When γ-CuI (space group F-43m) is calculated with r²SCAN+rVV10, the density is 5.91 g/cm³ and the cohesive energy is 2.96 eV/atom. Experiment gives it a density of 5.71 g/cm³ (marshite, X-ray density from cell) and a cohesive energy of 2.65 eV per atom.

When Li₂MnSiO₄ (dilithium manganese silicate) (space group No. 31) is calculated with a search for hops corrected in HSE06 (with a learned potential, which alone relaxed some or all structures), the migration barrier for Li by vacancies in all three directions, by HSE06 is 2.02 eV.